tetragonal Cs2TeCl4I2 in I4/mmm was studied in DFT (r2SCAN), where its theoretical band-gap energy equals 1.96 eV. A titanium atom occupying a niobium lattice site (next to 8 Mo and 6 Nb) in trigonal Mo5Nb4 in P-3m1 (sublattice concentration 1/16) was studied in hybrid DFT (HSE06), where its substitution energy E_sub equals 0.13 eV. Within PET-OMAD-S (machine-learned potential), hexagonal Cu6Y6TeSe2 in P-62m is found to have a vt (polycrystal) of 2.072 km s⁻¹ and a Debye temperature from elastic wave velocities of 249.7 K. Within sX-LDA, triclinic AlCdCl4 in P-1 is found to have a theoretical Eg^dir of 3.528 eV. tetragonal PbCdS2 in P4/mmm was studied in rev-vdW-DF2, where its electronic density of states near the Fermi level (within about 0.4 eV) equals 0.155 states/eV per atom and its formation energy referenced to the Fm-3m phases of PbS and CdS equals 66.75 meV atom⁻¹. Neutral bismuth on the tellurium site (site 4 of 5) in tetragonal BiLa4Te7 in P-4m2 (supercell size: 24 atoms) was studied in DFT (r2SCAN), where its mean outward displacement of first-shell atoms from the defect site equals -0.011 Å and its maximum atomic displacement in the host lattice equals 0.054 Å. Within MACE-MPA-0 (machine-learned potential), cubic SnCuPdNi in F-43m is found to have a formation energy referenced to the Fm-3m phases of Ni2CuSn and Pd2CuSn of 34.35 meV atom⁻¹. A tantalum atom occupying a molybdenum lattice site (site 2 of 2) in β-magnesium molybdate in C2/m (sublattice concentration 1/4) was studied in DFT-PBEsol, where its net magnetic moment of the simulation cell (spin only) equals 1 μ_B and its largest atomic spin magnetic moment equals 0.297 μ_B. the ε-dititanium nitride(001) surface (film thickness 4.5 Å) was studied in BLYP, where its electronic density of states near the Fermi level (within about 0.2 eV) equals 0.980 states/eV per atom. monoclinic BiHfSr2O6 in C2/m was studied in SevenNet-0 (machine-learned potential), where its V/N equals 15.1 Å³ per atom. Within mBEEF, orthorhombic AuPtNb in Cmcm is found to have an electronic density of states near the Fermi level (within about 0.2 eV) of 0.562 states/eV per atom. orthorhombic Sn2PbCaTe4 in Imma was studied in MACE-MPA-0 (machine-learned potential), where its V/N equals 33.9 Å³ per atom. A gallium atom occupying a vanadium lattice site in cubic VFr2Br6 in Fm-3m (sublattice concentration 1/4) was studied in DFT (r2SCAN), where its net magnetic moment of the simulation cell (spin only) equals 2.177 μ_B and its largest atomic spin magnetic moment equals 0.900 μ_B. Neutral interstitial oxygen in hexagonal CuPdCa2P2 in P-6m2 (24-atom cell, chemical potentials of the pure elements) was studied in SevenNet-0 (machine-learned potential), where its defect formation enthalpy ΔHf equals -2.16 eV. Within PET-OMAD-S (machine-learned potential), MgYAl in P-62m is found to have a V/N of 23.1 Å³ per atom. A (110) slab of PdPt8 (≈12-Å-thick layer, film plane {100} in the underlying cubic frame) was studied in HSE12s, where its electronic density of states near the Fermi level (within about 0.2 eV) equals 1.227 states/eV per atom. Within DFT-PBEsol, a bromine atom occupying a sulfur lattice site in monoclinic Y4PSe2S in P2/m (sublattice concentration 1/4) is found to have an electronic density of states near the Fermi level (within about 0.4 eV) of 0.393 states/eV per atom. Within r²SCAN+D3(BJ), monoclinic PtSeTe in C2/m is found to have a lattice parameter a of 12.50 Å, a unit-cell edge length b of 3.892 Å and a unit cell dimension c of 12.42 Å. Within DFT (r2SCAN), the monoclinic Al2Cu2Ni(010) surface in Cm (film thickness 3.5 Å) is found to have a vacuum work function of 4.27 eV. A tin atom occupying a titanium lattice site in tetragonal AgTi2 in I4/mmm (sublattice concentration 1/18) was studied in DFT-PBEsol, where its substitution energy E_sub equals -0.46 eV. Ge3Te4 in R-3m was studied in vdW-DF3-opt1, where its electronic density of states near the Fermi level (within about 0.4 eV) equals 0.548 states/eV per atom. the monoclinic Pb3SSe2(010) surface in P21/m (film thickness 8.5 Å) was studied in vdW-DF-C09, where its E_vac − E_VBM equals 4.63 eV. An yttrium atom occupying a barium lattice site in tetragonal Al7ZnBa2 in P-4m2 (sublattice concentration 1/8) was studied in DFT (r2SCAN), where its substitution energy E_sub equals 0.07 eV. A (11-20) slab of hexagonal ruthenium(VI) oxide (RuO3) in P6322 (film thickness 7.1 Å) was studied in PBEsol+DMFT, where its largest paramagnetic-state d-shell local moment at long times equals 0.241 μ_B, its largest instantaneous d-shell moment m_inst equals 1.665 μ_B and its effective mass enhancement equals 1.147.